## CuW6Ta [P4/mmm]
HSE06 results
mean density of states in a window of roughly ±0.2 eV centred on EF: 0.322 states/eV per atom